r²SCAN predicts that interstitial Br in Hf3C2O (C2/m) has a change in total magnetization of the cell upon insertion of one Br atom of 0.00 Bohr magnetons.